Task: estimate the PBEsol on HSE06 geometries result for the B–vacancy complex (B(Al)–V(Al)) in AlN (charge -1, spin 1, about C1 symmetry, nucleus: Al with 4 N at 1.87 to 1.95 Å, 1.95 Å from the atom with the most spin) (remark: the sign means little, as η is near 1).
Answer: ²⁷Al nuclear quadrupole coupling constant (NQCC) 5.21 MHz

Q: What does HSE06 hybrid DFT give for a Co dopant on an Al site in α-Al2O3 (charge -2, spin 1, about C3 symmetry, nucleus: Al with 6 O at 1.90 to 1.93 Å, 2.6 Å from the atom with the most spin)?
A: The ²⁷Al nuclear quadrupole coupling constant (NQCC) is 1.17 MHz, the η is 0.00, the atomic spin population (Voronoi partitioning) is -0.003 electrons, the p-orbital spin population in the atom's PAW sphere is -0.001 electrons and the d-orbital spin population in the atom's PAW sphere is -0.001 electrons.